Ni7O8 in Fm-3m
functional: r2SCAN meta-GGA
magnetic moment: 0.00 μB/atom

Co6Pt in R-3
functional: r2SCAN meta-GGA
V/N: 11.6 Å³ per atom

ScTi4Cl10 in P1
functional: r²SCAN+U+rVV10
maximum magnetic moment on an individual atom: 1.71 μB
Js: 0.00 T
E(lowest non-FM order) − E(FM): -34 meV per magnetic atom

γ-Be2(BO3)F
functional: the Bethe-Salpeter equation (on r²SCAN's bands)
BSE binding energy of the lowest singlet exciton: 1.350 eV
energy of the first bright exciton relative to the lowest singlet exciton: 0.000 meV
energy of the first non-dark singlet exciton relative to the lowest singlet: 0.000 meV
total oscillator strength of the lowest bright exciton: 0.33 per nm³
oscillator strength of the first bright exciton along its strongest polarization direction: 0.5 per nm³
ΔEST: 702.4 meV

Co2NiB3 in Cmcm
functional: r2SCAN meta-GGA
remark: the magnetic order is undecided
magnetic moment: 0.00 μB/atom

SrZnO2 in Pnma
functional: r2SCAN meta-GGA
r2SCAN-calculated ε_inf: 3.88

Y6Se11 in Pm
functional: r2SCAN meta-GGA
ΔHf: -1.91 eV/atom

LuRh3B in Pm-3m, (100) surface
functional: r2SCAN meta-GGA
surface energy γ: 2.25 J m⁻²

KLi2Bi in Pmmn
functional: r2SCAN meta-GGA
V/N: 29.1 Å³ per atom

LaGdI6 in R3
functional: r²SCAN+rVV10
mass per unit volume: 4.87 g/cm³
formation energy ΔEcp relative to the most competing phases: 38 meV per atom
cohesive energy Ec: 3.80 eV/atom

ThI3F in C2/m
functional: r²SCAN+rVV10
ΔHf: -2.17 eV/atom

Li2BeF4 (FLiBe) in Fd-3m
functional: r²SCAN+rVV10
αV/3 at 300 K (r2SCAN, full QHA): 24.4 10⁻⁶/K
percentage of the positive CTE contribution offset by negative-Grüneisen modes at 300 K (r2SCAN): 0.0 %